First-principles data

formula	space group	system	method	remark	result
BaTi5O11	P2_1/c, No. 14	neutral vacancy on the titanium sublattice, lattice site 4e, (x, y, z) = (0.24, 0.18, 0.69), at the Ti-rich chemical potential	r2SCAN	-	E_f (unrelaxed) 16.71 eV; net magnetic moment change Δμ 2 Bohr magnetons
LiCa7Ge3H3	Pnma	interstitial H, in the growth that favours it most	r2SCAN with HSE06 band edges	-	formation energy E_f of the defect with charge +1 for a Fermi level at the top of the valence band 0.17 eV; formation energy E_f of the defect with charge 0 for a Fermi level at the top of the valence band 0.95 eV; formation energy E_f of the defect with charge -1 for a Fermi level at the top of the valence band 1.14 eV
Ba2RhN2	I4/mmm	(001) surface, ending in BaN over Rh	r2SCAN	-	electron work function 1.39 eV
BaSc2Te4	Pnma, No. 62	scandium interstitial	r2SCAN+rVV10 with HSE06 band edges	further charges may be stable	luminescence band width at room temperature for capture of an electron by the defect with charge +3 0.26 eV
quartz (SiO2)	P3_221, No. 154	tin substituting for silicon, in the growth limit that most favours this defect	r2SCAN with HSE06 band edges	-	midgap formation energy 1.75 eV
CaIrO3-type MgGeO3	-	(0 0 1) surface, O-terminated, with Ge beneath, from the bulk band edges	r2SCAN	-	IP 8.35 eV
TlSbP2Se6	P2_1, No. 4	vacancy on the selenium sublattice, crystallographic site 2a located at 0.09, 0.7, 0.23	r2SCAN+rVV10 with HSE06 band edges	further charges may be stable	double donor level (+1/+2) above Ev 0.22 eV; double donor level (+1/+2) below Ec 1.85 eV; donor level (0/+1) above Ev 0.25 eV; donor level (0/+1) below Ec 1.83 eV
KNa2BO3	Pmmn, No. 59	hydrogen interstitial defect, in the growth limit that most favours this defect	r2SCAN with HSE06 band edges	-	midgap formation energy 1.63 eV
BGO (Bi4Ge3O12)	-	nitrogen substituting for oxygen	HSE06	-	donor level (0/+1) above Ev 0.71 eV; donor level (0/+1) below Ec 4.24 eV; acceptor level (-1/0) above Ev 1.66 eV; acceptor level (-1/0) below Ec 3.30 eV
BaGaF5	P2_12_12_1, No. 19	fluorine interstitial	r2SCAN with HSE06 band edges	-	donor level (0/+1) above Ev 1.54 eV; donor level (0/+1) below Ec 6.99 eV; acceptor level (-1/0) above Ev 3.24 eV; acceptor level (-1/0) below Ec 5.30 eV
NdMnGeH	P4/nmm	(001) surface, ending in 2 H over Nd and, on the other side, ending in Nd over Ge	r2SCAN	-	mean surface energy γ 1.55 J/m²; average isotropic surface stress (positive = tensile) 0.4 N/m
InAsSe3	C2/m, No. 12	magnesium substituting for indium	r2SCAN+rVV10 with HSE06 band edges	further charges may be stable	acceptor level (-1/0) above Ev 0.30 eV; acceptor level (-1/0) below Ec 0.58 eV